First-principles data

compound & symmetry & method & remark & result \\
\hline
Ti$_{3}$SnC & Cmcm & r2SCAN & - & E$_{surf}$ for the lowest-energy termination of the most easily formed face 1.48 J m⁻² \\
Al$_{2}$WO$_{6}$ & P4$_{2}$/mnm & r2SCAN+rVV10 & - & incompressibility 246 GPa \\
W$_{3}$Mo & Fm$\bar{3}$m & r2SCAN & - & mass density 16.99 g/cm^3; signed distance to the hull of all other phases (positive above) 2 meV atom⁻¹; crystal binding energy relative to isolated atoms 7.39 eV atom⁻¹; Fermi-level density of states 0.45 per eV per atom \\
Ta$_{2}$Ni$_{3}$Rh$_{3}$ & Amm2 & r2SCAN & the magnetic order is undecided & largest atomic magnetic moment 0.11 μ_B; saturation magnetization 0.04 T; magnitude of the spin polarization at the Fermi level 21 %; energetic preference for ferromagnetism over the lowest-lying alternative ordering 0.0 meV per magnetic atom \\
CdAu$_{2}$SnSeS$_{3}$ & Cm & r2SCAN+rVV10 & - & ΔE$_{f}$ -0.27 eV atom⁻¹ \\
TiW$_{2}$O$_{8}$ & C2/m & HSE06 & - & theoretical minimum direct band gap 3.80 eV \\
Sr$_{4}$Ca$_{3}$Co$_{4}$Ge(PO$_{4}$)$_{8}$ & P1 & r2SCAN+U & - & net magnetic moment μ 0.00 μB/atom \\
Ba$_{2}$SeO$_{5}$ & Pnma & HSE06 & - & theoretical minimum direct band gap 4.63 eV; theoretical energy gap including spin-orbit interaction 4.63 eV; mass density 5.74 g/cm^3; signed distance to the hull of all other phases (positive above) 54 meV atom⁻¹ \\